[r2SCAN + SOC] LaScS₃ (Pnma), holes in the valence band: absolute Seebeck coefficient S(T = 300 K) at doping level N = 1e+18 cm⁻³ = 436 μV K⁻¹, absolute Seebeck coefficient S(T = 300 K) at doping level N = 1e+19 cm⁻³ = 245 μV K⁻¹, absolute Seebeck coefficient S(T = 300 K) at doping level N = 1e+20 cm⁻³ = 97 μV K⁻¹, absolute Seebeck coefficient S(T = 300 K) at doping level N = 1e+21 cm⁻³ = 51 μV K⁻¹
[HSE06 + SOC] Sr2Sb2O2Te3 (C2/m), electrons: absolute Seebeck coefficient S(T = 300 K) at doping level N = 1e+18 cm⁻³ = -523 μV K⁻¹, absolute Seebeck coefficient S(T = 300 K) at doping level N = 1e+19 cm⁻³ = -326 μV K⁻¹, absolute Seebeck coefficient S(T = 300 K) at doping level N = 1e+20 cm⁻³ = -142 μV K⁻¹, absolute Seebeck coefficient S(T = 300 K) at doping level N = 1e+21 cm⁻³ = -52 μV K⁻¹
[r2SCAN + SOC] Y₃BiO₃ (C2/m), holes in the valence band (remark: The undoped crystal's own electrons and holes change the coefficient by 10 μV/K or more up to 10¹⁹ per cm³ at 600 K and up to 10¹⁹ at 900 K, and the second set's often at heavier doping and lower temperature too. Those values hang on the gap, and on giving electrons and holes the same relaxation time. r2SCAN usually makes a gap too narrow. HSE06 gives these bands a gap of 0.70 eV): absolute Seebeck coefficient S(T = 300 K) at doping level N = 1e+18 cm⁻³ = 529 μV K⁻¹, absolute Seebeck coefficient S(T = 300 K) at doping level N = 1e+19 cm⁻³ = 331 μV K⁻¹, absolute Seebeck coefficient S(T = 300 K) at doping level N = 1e+20 cm⁻³ = 143 μV K⁻¹, absolute Seebeck coefficient S(T = 300 K) at doping level N = 1e+21 cm⁻³ = 32 μV K⁻¹
[r2SCAN + SOC] LaAgTeS (R3̄m), holes in the valence band: absolute Seebeck coefficient S(T = 300 K) at doping level N = 1e+18 cm⁻³ = 499 μV K⁻¹, absolute Seebeck coefficient S(T = 300 K) at doping level N = 1e+19 cm⁻³ = 302 μV K⁻¹, absolute Seebeck coefficient S(T = 300 K) at doping level N = 1e+20 cm⁻³ = 119 μV K⁻¹, absolute Seebeck coefficient S(T = 300 K) at doping level N = 1e+21 cm⁻³ = 43 μV K⁻¹
[r2SCAN + SOC] bismuth copper oxyselenide (BiCuOSe) (P4/nmm), holes in the valence band (remark: The undoped crystal's own electrons and holes change the coefficient by 10 μV/K or more up to 10¹⁸ per cm³ at 300 K, up to 10²⁰ at 600 K and up to 10²⁰ at 900 K, and the second set's often at heavier doping and lower temperature too. Those values, of which some even have their sign reversed, hang on the gap, and on giving electrons and holes the same relaxation time. r2SCAN usually makes a gap too narrow. HSE06 gives these bands a gap of 0.72 eV): absolute Seebeck coefficient S(T = 300 K) at doping level N = 1e+18 cm⁻³ = 428 μV K⁻¹, absolute Seebeck coefficient S(T = 300 K) at doping level N = 1e+19 cm⁻³ = 461 μV K⁻¹, absolute Seebeck coefficient S(T = 300 K) at doping level N = 1e+20 cm⁻³ = 273 μV K⁻¹, absolute Seebeck coefficient S(T = 300 K) at doping level N = 1e+21 cm⁻³ = 110 μV K⁻¹
[HSE06 + SOC] tetragonal PbTiO3 (P4mm), electrons: absolute Seebeck coefficient S(T = 300 K) at doping level N = 1e+18 cm⁻³ = -605 μV K⁻¹, absolute Seebeck coefficient S(T = 300 K) at doping level N = 1e+19 cm⁻³ = -407 μV K⁻¹, absolute Seebeck coefficient S(T = 300 K) at doping level N = 1e+20 cm⁻³ = -210 μV K⁻¹, absolute Seebeck coefficient S(T = 300 K) at doping level N = 1e+21 cm⁻³ = -45 μV K⁻¹
[r2SCAN + SOC] Ba(AsF6)2 (P1), electrons: absolute Seebeck coefficient S(T = 300 K) at doping level N = 1e+18 cm⁻³ = -488 μV K⁻¹, absolute Seebeck coefficient S(T = 300 K) at doping level N = 1e+19 cm⁻³ = -292 μV K⁻¹, absolute Seebeck coefficient S(T = 300 K) at doping level N = 1e+20 cm⁻³ = -120 μV K⁻¹, absolute Seebeck coefficient S(T = 300 K) at doping level N = 1e+21 cm⁻³ = -24 μV K⁻¹
[HSE06 + SOC] Ag₂MgSiS₄ (I4̄), conduction-band electrons: absolute Seebeck coefficient S(T = 300 K) at doping level N = 1e+18 cm⁻³ = -317 μV K⁻¹, absolute Seebeck coefficient S(T = 300 K) at doping level N = 1e+19 cm⁻³ = -139 μV K⁻¹, absolute Seebeck coefficient S(T = 300 K) at doping level N = 1e+20 cm⁻³ = -37 μV K⁻¹
[HSE06 + SOC] Ba₂GeS₄ (P2₁/m), holes in the valence band: absolute Seebeck coefficient S(T = 300 K) at doping level N = 1e+18 cm⁻³ = 554 μV K⁻¹, absolute Seebeck coefficient S(T = 300 K) at doping level N = 1e+19 cm⁻³ = 357 μV K⁻¹, absolute Seebeck coefficient S(T = 300 K) at doping level N = 1e+20 cm⁻³ = 173 μV K⁻¹, absolute Seebeck coefficient S(T = 300 K) at doping level N = 1e+21 cm⁻³ = 39 μV K⁻¹
[HSE06 + SOC] lutetium oxybromide (LuOBr) (P4/nmm), holes in the valence band: absolute Seebeck coefficient S(T = 300 K) at doping level N = 1e+18 cm⁻³ = 558 μV K⁻¹, absolute Seebeck coefficient S(T = 300 K) at doping level N = 1e+19 cm⁻³ = 364 μV K⁻¹, absolute Seebeck coefficient S(T = 300 K) at doping level N = 1e+20 cm⁻³ = 191 μV K⁻¹, absolute Seebeck coefficient S(T = 300 K) at doping level N = 1e+21 cm⁻³ = 73 μV K⁻¹
[HSE06 + SOC] lanthanum tantalate (LaTaO₄) (Pbca), conduction-band electrons: absolute Seebeck coefficient S(T = 300 K) at doping level N = 1e+18 cm⁻³ = -545 μV K⁻¹, absolute Seebeck coefficient S(T = 300 K) at doping level N = 1e+19 cm⁻³ = -346 μV K⁻¹, absolute Seebeck coefficient S(T = 300 K) at doping level N = 1e+20 cm⁻³ = -150 μV K⁻¹, absolute Seebeck coefficient S(T = 300 K) at doping level N = 1e+21 cm⁻³ = -21 μV K⁻¹
[HSE06 + SOC] C₂H₄AgN₅O₅ (Cc), holes in the valence band (remark: The holes are so heavy that they may hop rather than move in bands, which the calculation assumes): absolute Seebeck coefficient S(T = 300 K) at doping level N = 1e+18 cm⁻³ = 727 μV K⁻¹, absolute Seebeck coefficient S(T = 300 K) at doping level N = 1e+19 cm⁻³ = 528 μV K⁻¹, absolute Seebeck coefficient S(T = 300 K) at doping level N = 1e+20 cm⁻³ = 333 μV K⁻¹, absolute Seebeck coefficient S(T = 300 K) at doping level N = 1e+21 cm⁻³ = 152 μV K⁻¹
[r2SCAN + SOC] ZnGeSe₂ (P3m1), holes in the valence band: absolute Seebeck coefficient S(T = 300 K) at doping level N = 1e+18 cm⁻³ = 534 μV K⁻¹, absolute Seebeck coefficient S(T = 300 K) at doping level N = 1e+19 cm⁻³ = 336 μV K⁻¹, absolute Seebeck coefficient S(T = 300 K) at doping level N = 1e+20 cm⁻³ = 152 μV K⁻¹, absolute Seebeck coefficient S(T = 300 K) at doping level N = 1e+21 cm⁻³ = 46 μV K⁻¹
[HSE06 + SOC] HgBeTe₂ (I4̄2d), conduction-band electrons: absolute Seebeck coefficient S(T = 300 K) at doping level N = 1e+18 cm⁻³ = -468 μV K⁻¹, absolute Seebeck coefficient S(T = 300 K) at doping level N = 1e+19 cm⁻³ = -287 μV K⁻¹, absolute Seebeck coefficient S(T = 300 K) at doping level N = 1e+20 cm⁻³ = -137 μV K⁻¹, absolute Seebeck coefficient S(T = 300 K) at doping level N = 1e+21 cm⁻³ = -39 μV K⁻¹
[r2SCAN + SOC] BaAg₂SnSeS₃ (P1), holes in the valence band (remark: The undoped crystal's own electrons and holes change the coefficient by 10 μV/K or more up to 10¹⁸ per cm³ at 900 K, and the second set's often at heavier doping and lower temperature too. Those values hang on the gap, and on giving electrons and holes the same relaxation time. r2SCAN usually makes a gap too narrow. HSE06 gives these bands a gap of 1.21 eV): absolute Seebeck coefficient S(T = 300 K) at doping level N = 1e+18 cm⁻³ = 396 μV K⁻¹, absolute Seebeck coefficient S(T = 300 K) at doping level N = 1e+19 cm⁻³ = 207 μV K⁻¹, absolute Seebeck coefficient S(T = 300 K) at doping level N = 1e+20 cm⁻³ = 66 μV K⁻¹
[HSE06 + SOC] Ba₂Lu₂O₅ (P4/mmm), conduction-band electrons: absolute Seebeck coefficient S(T = 300 K) at doping level N = 1e+18 cm⁻³ = -447 μV K⁻¹, absolute Seebeck coefficient S(T = 300 K) at doping level N = 1e+19 cm⁻³ = -254 μV K⁻¹, absolute Seebeck coefficient S(T = 300 K) at doping level N = 1e+20 cm⁻³ = -93 μV K⁻¹, absolute Seebeck coefficient S(T = 300 K) at doping level N = 1e+21 cm⁻³ = -24 μV K⁻¹